Computed values

1. InGa₂P₂As (I4̄m2, tetragonal), substitutional germanium impurity at the arsenic site (GeAs), 1 out of 5: MACE-MPA-0+D3(BJ) (machine-learned potential) substitution energy 0.9 eV
2. cubic perovskite LiBaF₃, substitutional magnesium impurity at the lithium site (MgLi), 1 out of 8: revPBE (remark: doubtful: it includes the strain energy of another functional's geometry) substitution energy 2.3 eV